According to GGA-PBE, a substitutional Nb impurity at the Ti site (site 1 of 3) in HfTi₅N₆ (P1̄, triclinic) (1 in 15) has a density of states within about 0.4 eV of the Fermi energy of 0.415 states/eV per atom.
At the GGA-PBE level, Au substituting for Li in LiPt3CdZn3 (P-4m2) (1 in 4) shows a density of states within about 0.4 eV of the Fermi energy of 0.328 states/eV per atom.
According to GGA-PBE, LiTi₂O₄ (Imm2, orthorhombic) has a density of states within about 0.4 eV of the Fermi energy of 0.227 states/eV per atom.
According to revTPSS, a substitutional Si impurity at the C site (site 4 of 4) in Ta₆NbC₇ (R3̄m, rhombohedral) (14.3% Si) has a density of states within about 0.4 eV of the Fermi energy of 0.415 states/eV per atom.
According to SCAN, Pt₅S₂Se₈ (P3̄m1, trigonal) has a density of states within about 0.4 eV of the Fermi energy of 0.170 states/eV per atom.
At the r²SCAN level, an isolated sheet of Ta₂CS₂ shows a density of states within about 0.4 eV of the Fermi energy of 0.251 states/eV per atom.
At the LDA level, Ni₄Al₃In (Im3̄m, cubic) shows a density of states within about 0.4 eV of the Fermi energy of 0.453 states/eV per atom.
At the r²SCAN level, a substitutional Li impurity at the Cd site in CdB₄Sn (Pmmm, orthorhombic) (1 in 4) shows a density of states within about 0.4 eV of the Fermi energy of 0.247 states/eV per atom.
At the GGA-PBE level, AgPt (P4/mmm, tetragonal) (remark: doubtful) shows a density of states within about 0.4 eV of the Fermi energy of 0.656 states/eV per atom.
According to GGA-PBE, a substitutional Ge impurity at the Si site in Ba₃Al₂Si₂ (Immm, orthorhombic) (10% Ge) has a density of states within about 0.4 eV of the Fermi energy of 0.458 states/eV per atom.
According to WC, a neutral Co vacancy in fluorite-type CoSi₂ (24-atom cell) has a density of states within about 0.4 eV of the Fermi energy of 0.356 states/eV per atom.
At the GGA-PBEsol level, a substitutional Mo impurity at the W site in δ-WN (5.56% Mo) shows a density of states within about 0.4 eV of the Fermi energy of 0.504 states/eV per atom.